With AFQMC, we obtain for tetragonal CsBH₂F₂ (space group P-4m2, tetragonal) (Pmm2 site ordering, fraction of unlike pairs = 0%) an E_coh of 4.046 eV atom⁻¹.

Calculations on pyrite-type silicon(IV) oxide with AFQMC yield an E_coh of 5.971 eV atom⁻¹. As measured, SiO2 (phase not stated) has a cohesive energy of 6.43 eV per atom (heats of formation).

Calculations on monoclinic ZnAl₂SnN₄ (space group Pm, monoclinic) (Pm site ordering, fraction of unlike pairs = 46%) with AFQMC yield an E_coh of 4.726 eV atom⁻¹.

With AFQMC, we obtain for triclinic B₅P₂AsSb₂ (space group P1, triclinic) (P1 site ordering, fraction of unlike pairs = 67%) an E_coh of 4.633 eV atom⁻¹.

With AFQMC, we obtain for monoclinic SbSeCl (space group P2₁/m, monoclinic) an E_coh of 2.793 eV atom⁻¹.

With AFQMC, we obtain for tetragonal silicon(IV) sulfide (space group P4₂/nmc, tetragonal) an E_coh of 4.304 eV atom⁻¹. In experiments on SiS2 (Ibam), the cohesive energy is 4.21 eV per atom (heats of formation).

Calculations on Sr2TeI2 (space group R-3m) with AFQMC yield an E_coh of 3.694 eV atom⁻¹.